Q: What does PBEsol on r²SCAN geometries give for the recoil ejection of HfF from the surface of amorphous HfO2 with 6.7 OH per nm², then with OH replaced by F at 5.0 per nm² (outward-normal kick to the whole HfF group, 3 Hf-O and 2 Hf-F bonds to the surface, Hf 1.91 Å below the highest atom, 1.19 nm² cell, 0 K) (remark: not checked against measurements; a learned potential made the glass)?
A: The frozen-atom removal energy (to take neutral HfF far away with every atom frozen) is 20.10 eV.